{"formula": "Mg2AlTaN4", "sg": "Pmn21, No. 31", "xc": "r2SCAN + SOC", "spin-splitting energy ΔE (VB) [meV]": 0.00, "conduction-band spin splitting [meV]": 160}
{"formula": "Li2BeH4", "sg": "I-42m", "xc": "r2SCAN + SOC", "spin-splitting energy ΔE (VB) [meV]": 0.00, "conduction-band spin splitting [meV]": 0.00}
{"formula": "Y2O3", "sg": "Pbca", "xc": "r2SCAN + SOC", "spin-splitting energy ΔE (VB) [meV]": 0.00, "linear spin-splitting coefficient for holes [eV Å]": 0.00, "conduction-band spin splitting [meV]": 0.00, "spin-splitting parameter α of the conduction band [eV Å]": 0.00}
{"formula": "KAcSnO4", "sg": "I4mm", "xc": "r2SCAN + SOC", "spin-splitting energy ΔE (VB) [meV]": 150, "conduction-band spin splitting [meV]": 2, "spin-splitting parameter α of the conduction band [eV Å]": 0.14}
{"formula": "C20H22F4O6S2", "sg": "C2, No. 5", "xc": "r2SCAN + SOC", "spin-splitting energy ΔE (VB) [meV]": 0.00, "conduction-band spin splitting [meV]": 0.00}
{"formula": "VSbF10", "sg": "P-1", "xc": "r2SCAN + SOC", "spin-splitting energy ΔE (VB) [meV]": 0.00, "linear spin-splitting coefficient for holes [eV Å]": 0.00, "conduction-band spin splitting [meV]": 0.00, "spin-splitting parameter α of the conduction band [eV Å]": 0.00}
{"formula": "C6H4Cu2N4S2", "sg": "P21/c", "xc": "r2SCAN + SOC", "spin-splitting energy ΔE (VB) [meV]": 0.00, "linear spin-splitting coefficient for holes [eV Å]": 0.00, "conduction-band spin splitting [meV]": 0.00, "spin-splitting parameter α of the conduction band [eV Å]": 0.00}
{"formula": "LiAg2RhBr6", "sg": "R3, No. 146", "xc": "r2SCAN + SOC", "spin-splitting energy ΔE (VB) [meV]": 7, "linear spin-splitting coefficient for holes [eV Å]": 0.12, "conduction-band spin splitting [meV]": 20}
{"formula": "SbOF3", "sg": "P-1, No. 2", "xc": "r2SCAN + SOC", "spin-splitting energy ΔE (VB) [meV]": 0.00, "linear spin-splitting coefficient for holes [eV Å]": 0.00, "conduction-band spin splitting [meV]": 0.00, "spin-splitting parameter α of the conduction band [eV Å]": 0.00}
{"formula": "caesium hexatantalate", "sg": "I4/m, No. 87", "xc": "r2SCAN + SOC", "spin-splitting energy ΔE (VB) [meV]": 0.00, "linear spin-splitting coefficient for holes [eV Å]": 0.00, "conduction-band spin splitting [meV]": 0.00, "spin-splitting parameter α of the conduction band [eV Å]": 0.00}
{"formula": "Nb3SI6Br", "sg": "P3m1, No. 156", "xc": "r2SCAN + SOC", "spin-splitting energy ΔE (VB) [meV]": 31, "linear spin-splitting coefficient for holes [eV Å]": 0.21, "conduction-band spin splitting [meV]": 0.00, "spin-splitting parameter α of the conduction band [eV Å]": 0.07}
{"formula": "scandium oxysulphide", "sg": "P-3m1, No. 164", "xc": "r2SCAN + SOC", "spin-splitting energy ΔE (VB) [meV]": 0.00, "linear spin-splitting coefficient for holes [eV Å]": 0.00, "conduction-band spin splitting [meV]": 0.00, "spin-splitting parameter α of the conduction band [eV Å]": 0.00}
{"formula": "C6I2F4", "sg": "P21/c, No. 14", "xc": "r2SCAN + SOC", "spin-splitting energy ΔE (VB) [meV]": 0.00, "linear spin-splitting coefficient for holes [eV Å]": 0.00, "conduction-band spin splitting [meV]": 0.00, "spin-splitting parameter α of the conduction band [eV Å]": 0.00}
{"formula": "double half-Heusler Ti2FeNiSb2", "xc": "r2SCAN + SOC", "spin-splitting energy ΔE (VB) [meV]": 0.00, "conduction-band spin splitting [meV]": 0.00}
{"formula": "Tl3(CO3)F", "sg": "P63/m", "xc": "r2SCAN + SOC", "spin-splitting energy ΔE (VB) [meV]": 0.00, "linear spin-splitting coefficient for holes [eV Å]": 0.00, "conduction-band spin splitting [meV]": 0.00, "spin-splitting parameter α of the conduction band [eV Å]": 0.00}
{"formula": "caesium hexahydroperoxostannate", "sg": "P-3, No. 147", "xc": "r2SCAN + SOC", "spin-splitting energy ΔE (VB) [meV]": 0.00, "linear spin-splitting coefficient for holes [eV Å]": 0.00, "conduction-band spin splitting [meV]": 0.00, "spin-splitting parameter α of the conduction band [eV Å]": 0.00}
{"formula": "Cu4TiSe4", "sg": "I-42m, No. 121", "xc": "r2SCAN + SOC", "spin-splitting energy ΔE (VB) [meV]": 48, "conduction-band spin splitting [meV]": 3}
{"formula": "ZnO", "sg": "P63mc", "xc": "r2SCAN + SOC", "spin-splitting energy ΔE (VB) [meV]": 0.00, "conduction-band spin splitting [meV]": 0.00}
{"formula": "Ba4Ta2O9", "sg": "P63/m, No. 176", "xc": "r2SCAN + SOC", "spin-splitting energy ΔE (VB) [meV]": 0.00, "linear spin-splitting coefficient for holes [eV Å]": 0.00, "conduction-band spin splitting [meV]": 0.00, "spin-splitting parameter α of the conduction band [eV Å]": 0.00}
{"formula": "YTaO2(TeO3)2", "sg": "Cmce", "xc": "r2SCAN + SOC", "spin-splitting energy ΔE (VB) [meV]": 0.00, "linear spin-splitting coefficient for holes [eV Å]": 0.00, "conduction-band spin splitting [meV]": 0.00, "spin-splitting parameter α of the conduction band [eV Å]": 0.00}
{"formula": "BaRh2Si9", "sg": "C2/c, No. 15", "xc": "r2SCAN + SOC", "spin-splitting energy ΔE (VB) [meV]": 0.00, "linear spin-splitting coefficient for holes [eV Å]": 0.00, "conduction-band spin splitting [meV]": 0.00, "spin-splitting parameter α of the conduction band [eV Å]": 0.00}
{"formula": "C14H15NO6", "sg": "P-1", "xc": "r2SCAN + SOC", "spin-splitting energy ΔE (VB) [meV]": 0.00, "linear spin-splitting coefficient for holes [eV Å]": 0.00, "conduction-band spin splitting [meV]": 0.00, "spin-splitting parameter α of the conduction band [eV Å]": 0.00}
{"formula": "C14H14N4O4Zn", "sg": "Cc, No. 9", "xc": "r2SCAN + SOC", "spin-splitting energy ΔE (VB) [meV]": 0.00, "conduction-band spin splitting [meV]": 0.00}
{"formula": "La3CuGeS7", "sg": "P63", "xc": "r2SCAN + SOC", "spin-splitting energy ΔE (VB) [meV]": 15, "conduction-band spin splitting [meV]": 0.00}
{"formula": "C18H15Cl2N3O2", "sg": "P-1, No. 2", "xc": "r2SCAN + SOC", "spin-splitting energy ΔE (VB) [meV]": 0.00, "linear spin-splitting coefficient for holes [eV Å]": 0.00, "conduction-band spin splitting [meV]": 0.00, "spin-splitting parameter α of the conduction band [eV Å]": 0.00}
{"formula": "C7H3N4I", "sg": "P21, No. 4", "xc": "r2SCAN + SOC", "spin-splitting energy ΔE (VB) [meV]": 11, "linear spin-splitting coefficient for holes [eV Å]": 0.14, "conduction-band spin splitting [meV]": 6}
{"formula": "CrVO4-type indium orthophosphate", "sg": "Cmcm, No. 63", "xc": "r2SCAN + SOC", "spin-splitting energy ΔE (VB) [meV]": 0.00, "linear spin-splitting coefficient for holes [eV Å]": 0.00, "conduction-band spin splitting [meV]": 0.00, "spin-splitting parameter α of the conduction band [eV Å]": 0.00}
{"formula": "CeTh3S8", "sg": "I4/mmm, No. 139", "xc": "r2SCAN + SOC", "spin-splitting energy ΔE (VB) [meV]": 0.00, "linear spin-splitting coefficient for holes [eV Å]": 0.00, "conduction-band spin splitting [meV]": 0.00, "spin-splitting parameter α of the conduction band [eV Å]": 0.00}
{"formula": "K2LiPaTe4", "sg": "P2/m, No. 10", "xc": "r2SCAN + SOC", "spin-splitting energy ΔE (VB) [meV]": 0.00, "linear spin-splitting coefficient for holes [eV Å]": 0.00, "conduction-band spin splitting [meV]": 0.00, "spin-splitting parameter α of the conduction band [eV Å]": 0.00}
{"formula": "La4Au3O4Cl", "sg": "Amm2, No. 38", "xc": "r2SCAN + SOC", "spin-splitting energy ΔE (VB) [meV]": 40, "conduction-band spin splitting [meV]": 60}
{"formula": "Rb3Nb2AsSe11", "sg": "Cc, No. 9", "xc": "r2SCAN + SOC", "spin-splitting energy ΔE (VB) [meV]": 20, "conduction-band spin splitting [meV]": 2}
{"formula": "CaAcPH2", "sg": "Cmcm, No. 63", "xc": "r2SCAN + SOC", "spin-splitting energy ΔE (VB) [meV]": 0.00, "linear spin-splitting coefficient for holes [eV Å]": 0.00, "conduction-band spin splitting [meV]": 0.00, "spin-splitting parameter α of the conduction band [eV Å]": 0.00}